DFT results

1. SrTeSe (space group Cc): DFT (PBEsol) ΔH_mix relative to SrSe2 (C2/c) and SrTe2 (C2/c) 19.62 meV per atom